When monoclinic Pt1 Te5 (P2/m, monoclinic) is calculated with r2SCAN+rVV10, the ωp is 2.83 eV, the root-mean-square Fermi velocity is 5.67 ×10⁵ m/s, the ρλ is 37.9 ×10⁻¹⁶ Ω m², the plasma frequency along the direction where it is lowest is 1.47 eV, the ωp,max is 3.34 eV and the figure of merit ρλ along the optimal transport axis is 28.6 ×10⁻¹⁶ Ω m².
We ran r2SCAN on rhombohedral Fe7 W6 (R-3m, rhombohedral) and found that its ωp is 1.93 eV, its root-mean-square Fermi velocity is 1.42 ×10⁵ m/s, its ρλ is 20.9 ×10⁻¹⁶ Ω m², its plasma frequency along the direction where it is lowest is 1.92 eV, its ωp,max is 1.93 eV and its figure of merit ρλ along the optimal transport axis is 20.5 ×10⁻¹⁶ Ω m².
When tetragonal Hf2 Mg1 Zr1 (P4/mmm, tetragonal) is calculated with r2SCAN, the ωp is 4.00 eV, the root-mean-square Fermi velocity is 3.75 ×10⁵ m/s, the ρλ is 12.3 ×10⁻¹⁶ Ω m², the plasma frequency along the direction where it is lowest is 2.98 eV, the ωp,max is 4.43 eV and the figure of merit ρλ along the optimal transport axis is 10.1 ×10⁻¹⁶ Ω m².
When orthorhombic Ba1 N3 Zr2 (Immm, orthorhombic) is calculated with r2SCAN, the ωp is 3.13 eV, the root-mean-square Fermi velocity is 4.59 ×10⁵ m/s, the ρλ is 24.4 ×10⁻¹⁶ Ω m², the plasma frequency along the direction where it is lowest is 2.59 eV, the ωp,max is 3.38 eV and the figure of merit ρλ along the optimal transport axis is 20.1 ×10⁻¹⁶ Ω m².
We ran r2SCAN on orthorhombic Cu1 Mn1 Se5 Sn2 (Cmc2_1, orthorhombic) and found that its ωp is 2.05 eV, its root-mean-square Fermi velocity is 2.93 ×10⁵ m/s, its ρλ is 36.5 ×10⁻¹⁶ Ω m², its plasma frequency along the direction where it is lowest is 1.40 eV, its ωp,max is 2.51 eV and its figure of merit ρλ along the optimal transport axis is 23.9 ×10⁻¹⁶ Ω m².
We ran r2SCAN on orthorhombic Ba2 Ca1 Pd1 (Pnna, orthorhombic) and found that its ωp is 1.38 eV, its root-mean-square Fermi velocity is 2.90 ×10⁵ m/s, its ρλ is 81.2 ×10⁻¹⁶ Ω m², its plasma frequency along the direction where it is lowest is 1.18 eV, its ωp,max is 1.64 eV and its figure of merit ρλ along the optimal transport axis is 54.5 ×10⁻¹⁶ Ω m².
When tetragonal Al1 Fe3 (I4/mmm, tetragonal) is calculated with r2SCAN, the ωp is 5.60 eV, the root-mean-square Fermi velocity is 5.38 ×10⁵ m/s, the ρλ is 10.5 ×10⁻¹⁶ Ω m², the plasma frequency along the direction where it is lowest is 5.58 eV, the ωp,max is 5.64 eV and the figure of merit ρλ along the optimal transport axis is 9.53 ×10⁻¹⁶ Ω m².
We ran r2SCAN on monoclinic Ag1 Ga2 Zn8 (C2/m, monoclinic) and found that its ωp is 5.81 eV, its root-mean-square Fermi velocity is 9.80 ×10⁵ m/s, its ρλ is 15.5 ×10⁻¹⁶ Ω m², its plasma frequency along the direction where it is lowest is 4.85 eV, its ωp,max is 7.03 eV and its figure of merit ρλ along the optimal transport axis is 11.2 ×10⁻¹⁶ Ω m².
When orthorhombic Co1 Mn2 Sb1 (Imm2, orthorhombic) is calculated with r2SCAN, the ωp is 2.41 eV, the root-mean-square Fermi velocity is 2.46 ×10⁵ m/s, the ρλ is 22.8 ×10⁻¹⁶ Ω m², the plasma frequency along the direction where it is lowest is 1.89 eV, the ωp,max is 2.96 eV and the figure of merit ρλ along the optimal transport axis is 15.5 ×10⁻¹⁶ Ω m².
When orthorhombic Pt4 Sc3 Sn4 (Immm, orthorhombic) is calculated with r2SCAN, the ωp is 2.52 eV, the root-mean-square Fermi velocity is 3.49 ×10⁵ m/s, the ρλ is 30.2 ×10⁻¹⁶ Ω m², the plasma frequency along the direction where it is lowest is 1.77 eV, the ωp,max is 3.22 eV and the figure of merit ρλ along the optimal transport axis is 21.3 ×10⁻¹⁶ Ω m².
When Ta2NbW5 (I4/mmm) is calculated with r2SCAN, the ωp is 6.95 eV, the root-mean-square Fermi velocity is 8.68 ×10⁵ m/s, the ρλ is 9.38 ×10⁻¹⁶ Ω m², the plasma frequency along the direction where it is lowest is 6.30 eV, the ωp,max is 7.25 eV and the figure of merit ρλ along the optimal transport axis is 8.67 ×10⁻¹⁶ Ω m².
When Cs2KAg2Br7 (I4/mmm) is calculated with r2SCAN+rVV10, the ωp is 2.31 eV, the root-mean-square Fermi velocity is 6.12 ×10⁵ m/s, the ρλ is 56.8 ×10⁻¹⁶ Ω m², the plasma frequency along the direction where it is lowest is 0.23 eV, the ωp,max is 2.83 eV and the figure of merit ρλ along the optimal transport axis is 38.0 ×10⁻¹⁶ Ω m².
We ran r2SCAN on rhombohedral Al1 Hf2 Mn3 (R-3m, rhombohedral) and found that its ωp is 1.99 eV, its root-mean-square Fermi velocity is 1.77 ×10⁵ m/s, its ρλ is 23.6 ×10⁻¹⁶ Ω m², its plasma frequency along the direction where it is lowest is 1.95 eV, its ωp,max is 2.05 eV and its figure of merit ρλ along the optimal transport axis is 22.1 ×10⁻¹⁶ Ω m².
When trigonal Eu2 O2 S2 V1 Zn1 (P3m1, trigonal) is calculated with r2SCAN, the ωp is 0.53 eV, the root-mean-square Fermi velocity is 0.80 ×10⁵ m/s, the ρλ is 176 ×10⁻¹⁶ Ω m², the plasma frequency along the direction where it is lowest is 0.00 eV, the ωp,max is 0.65 eV and the figure of merit ρλ along the optimal transport axis is 117 ×10⁻¹⁶ Ω m².
We ran r2SCAN on tetragonal Mg1 Pt6 Ta1 (P4/mmm, tetragonal) and found that its ωp is 3.43 eV, its root-mean-square Fermi velocity is 3.82 ×10⁵ m/s, its ρλ is 18.4 ×10⁻¹⁶ Ω m², its plasma frequency along the direction where it is lowest is 3.20 eV, its ωp,max is 3.54 eV and its figure of merit ρλ along the optimal transport axis is 17.6 ×10⁻¹⁶ Ω m².
We ran r2SCAN+rVV10 on monoclinic As1 Se3 Te2 Y6 (C2/m, monoclinic) and found that its ωp is 2.92 eV, its root-mean-square Fermi velocity is 4.63 ×10⁵ m/s, its ρλ is 28.5 ×10⁻¹⁶ Ω m², its plasma frequency along the direction where it is lowest is 2.84 eV, its ωp,max is 2.99 eV and its figure of merit ρλ along the optimal transport axis is 27.3 ×10⁻¹⁶ Ω m².